Computed values

Q: What does r2SCAN+rVV10 give for Pca2₁ Hf$_{0.5}$Zr$_{0.5}$O$_2$ with 6.25% Ce on the cation sites (film constrained in plane to the (001) net of the polar phase, biaxially strained by +1%, own lowest-energy orientation, alloy modeled by one Hf$_{15}$Zr$_{15}$Ce$_2$O$_{64}$ SQS)?
A: The effective coordination number (ECN) of Ce is 6.7, the mean bond length around Ce is 2.269 Å, the effective coordination number (ECN) of Hf is 6.7, the mean bond length around Hf is 2.139 Å, the effective coordination number (ECN) of Zr is 6.7 and the mean bond length around Zr is 2.151 Å.

Q: What does r2SCAN+rVV10 give for tetragonal (P42/nmc) HfO2 with Ce on 6.25% of the cation sites, with the dopants filling adjacent cation planes in turn, normal to the polar phase's c axis (stress-free, Hf30Ce2O64 cell)?
A: The effective coordination number (ECN) of Ce is 7.7, the mean bond length around Ce is 2.293 Å, the effective coordination number (ECN) of Hf is 6.6, the mean bond length around Hf is 2.141 Å, the effective coordination number (ECN) of O is 3.3 and the mean bond length around O is 2.150 Å.

Q: What does r2SCAN+rVV10 give for Ce-doped m-ZrO$_2$ (P21/c), 6.25 cat% Ce (film constrained in plane to the (001) net of the polar phase, biaxially strained by -2%, own lowest-energy orientation, alloy modeled by one Zr$_{30}$Ce$_2$O$_{64}$ SQS)?
A: The effective coordination number (ECN) of Ce is 6.6, the mean bond length around Ce is 2.232 Å, the effective coordination number (ECN) of Zr is 6.6, the mean bond length around Zr is 2.126 Å, the effective coordination number (ECN) of O is 3.4 and the mean bond length around O is 2.130 Å.